otherwise H-covered Si(110), band of the Si-H stretch of SiH bonded to three Si (4 modes per cell) at the reacting site after the step SnCl4(g) → SnCl3* + Cl* (at two bonded surface atoms (bare Si and bare Si)), 1.3 nm² cell by r²SCAN+rVV10 (remark: the product may have lower forms) -> intensity-weighted average harmonic wavenumber 2182 cm⁻¹, anharmonic frequency (Morse estimate) 2104 cm⁻¹, harmonic frequency of the deuterated isotopologue (D replacing H) 1569 cm⁻¹
C-type scandium oxide, Hᵢ–F_O pair, charge -1, C1 symmetry, local vibrational mode: the 2nd highest of 3 by PBEsol at r²SCAN's lattice -> harmonic mode frequency ω (80-site supercell, Brillouin zone sampled at one point) 1219 cm⁻¹
α-cristobalite SiO2(101) with 4.9 single silanols per nm², band of the bend of OH bonded to Si (mixed with the Si-O stretch of OH bonded to Si; motion of the slab's own bonds; the 3rd highest in wavenumber of 3 such; one mode per cell) at the reacting site before the step B-O-H* + HfCl4 → B-O-HfCl3* + HCl (earlier: BCl3 binds at O-H and loses Cl as HCl, then H2O replaces the grafted group's Cl with OH, releasing HCl (twice)), 1.6 nm² cell by GGA-PBEsol (remark: such values missed their lab check in r2SCAN+rVV10) -> harmonic frequency 867 cm⁻¹
Ge(100)-(2×1), with one SH and one H on each dimer, and every SH on the same side of the row, band of the S-H stretch of SH bonded to Ge (one mode per cell), 1.3 nm² cell by r²SCAN+rVV10 -> harmonic frequency 2647 cm⁻¹, anharmonic frequency (Morse estimate) 2539 cm⁻¹, harmonic frequency of the deuterated isotopologue (D replacing H) 1901 cm⁻¹
clean Mo(110) surface, band of the antisymmetric Si-C stretch of CH3 bonded to Mo and Si (one mode per cell) at the reacting site after the step SiHMe3 → SiMe3* + H*, cell area 1.1 nm² by rev-vdW-DF2 (remark: such values missed their lab check in r2SCAN+rVV10; the product may have lower forms) -> harmonic frequency 627 cm⁻¹
Ir(111), with a quarter layer of O in fcc hollows (2×2), band of the C-C stretch of CH bonded to two C and Ru (mixed with the bend of CH bonded to two C and Ru; the 4th highest in wavenumber of 4 such; one mode per cell) at the reacting site after the step Ru(EtCp)2 → C14H17Ru* + H* (Ru(EtCp)2 dissociates at a C-H bond of an ethyl's CH3), cell area 1.0 nm² by r²SCAN+rVV10 (remark: such values missed their lab check in r2SCAN+rVV10; the product may have lower forms) -> harmonic frequency 1061 cm⁻¹
amorphous InGaZnO₄ with 6.9 OH/nm², band of the rock of CH3 bonded to C (the 2nd highest in wavenumber of 3 such; 2 modes per cell) at the reacting site before the step O-H* + O-SiH2(NHtBu)* → (O)2SiH2* + tBuNH2 (earlier: SiH2(NHtBu)2 binds at O-H and loses NHtBu as tBuNH2), cell area 1.2 nm² by r²SCAN+rVV10 (remark: such values missed their lab check in r2SCAN+rVV10; one small patch, and a learned potential made the glass) -> intensity-weighted average harmonic wavenumber 1057 cm⁻¹, harmonic frequency of the deuterated isotopologue (D replacing H) 834 cm⁻¹
hydroxylated α-Al₂O₃(0001) with a bridging OH density of 15.3 nm⁻², gain peak (mostly the twist of CH2 bonded to two C; the lower in wavenumber of 2 such) in the infrared difference spectrum (after less before, reacting groups only, field normal to the surface, 20 cm-1 line width) of the step Ru(chd)(CO)3 → Ru(chd)(CO)2* + CO (chd = 1,3-cyclohexadiene), cell area 1.4 nm² by r²SCAN+rVV10 (remark: such values missed their lab check in r2SCAN+rVV10; the product may have lower forms) -> harmonic frequency 1206 cm⁻¹
Ru(0001) with 0.25 ML of O in hcp hollows, (2×2), band of the bend of CH bonded to two C and Pt (the 4th highest in wavenumber of 5 such; 3 modes per cell) at the reacting site after the step Pt(MeCp)Me3 → C9H15Pt* + H* (Pt(MeCp)Me3 dissociates at a C-H bond of the ring's methyl), cell area 1.0 nm² by rev-vdW-DF2 (remark: such values missed their lab check in r2SCAN+rVV10; the product may have lower forms) -> intensity-weighted average harmonic wavenumber 881 cm⁻¹
(0001)-oriented β-Si₃N₄ with 6.0 NH₂ and 6.0 NH surface species per nm², gain peak (mostly the N-H stretch of hydrogen-bonded NH bonded to two Si) in the infrared difference spectrum (after less before, reacting groups only, field normal to the surface, 20 cm-1 line width) of the step Ru(chd)(CO)3 → Ru(chd)(CO)2* + CO (chd = 1,3-cyclohexadiene), cell area 1.5 nm² by r²SCAN+rVV10 (remark: such values missed their lab check in r2SCAN+rVV10; the product may have lower forms) -> harmonic frequency 3510 cm⁻¹
gallium arsenide, Si_Ga–Mg_Ga pair, charge 0, Cs symmetry, local vibrational mode: the highest of 6 by r²SCAN -> harmonic vibrational frequency 390 cm⁻¹, harmonic mode frequency ω (64-site supercell, Brillouin zone sampled at one point) 389 cm⁻¹, ω_harm (defect ²⁸Si → ³⁰Si) 379 cm⁻¹
m-HfO₂(001), aminated, with bridging NH₂ and bridging OH densities of 3.8 and 3.8 per nm² respectively, band of the twist of NH2 bonded to two Hf (mixed with the wag of NH2 bonded to two Hf; one mode per cell) at the reacting site after the step N-H* + HfCl4 → N-HfCl3* + HCl, cell area 1.1 nm² by r²SCAN+rVV10 (remark: such values missed their lab check in r2SCAN+rVV10; the product may have lower forms) -> harmonic frequency 701 cm⁻¹, harmonic frequency of the deuterated isotopologue (D replacing H) 501 cm⁻¹
aluminum arsenide, V_Al–O_As pair, charge -2, C3v symmetry, local vibrational mode: the 2nd highest of 4 by HSE06 at r²SCAN's lattice (remark: may lie within the host's longitudinal optical band) -> harmonic mode frequency ω (64-site supercell, Brillouin zone sampled at one point) 412 cm⁻¹
β-silicon carbide, B_Si–B_C pair, 3C polytype, charge +1, C3v symmetry, local vibrational mode: the highest of 2, degenerate, in a phonon gap by PBEsol at r²SCAN's lattice (remark: its lab check passed, but had no case like this; may depend on the cell's size and k-points) -> harmonic vibrational frequency 676 cm⁻¹
hydroxylated h-La₂O₃(0001) (10.0 OH nm⁻²), band of the Mo-O stretch of O bonded to three La and Mo (mixed with the symmetric La-O stretch of O bonded to three La and Mo; one mode per cell) at the reacting site after the step O-H* + MoO2Cl2 → O-MoO2Cl* + HCl, cell area 1.2 nm² by rev-vdW-DF2 (remark: such values missed their lab check in r2SCAN+rVV10; one of several forms of this termination; the product may have lower forms) -> harmonic frequency 712 cm⁻¹
one-third dissociated H₂S monolayer on zinc-blende ZnS(110) (one molecule per surface Zn, fragments SH and H), band of the antisymmetric Hf-Cl stretch of Cl bonded to Hf (one mode per cell) at the reacting site after the step S-H* + HfCl4 → S-HfCl3* + HCl, cell area 1.2 nm² by GGA-PBEsol (remark: the product may have lower forms) -> harmonic frequency 341 cm⁻¹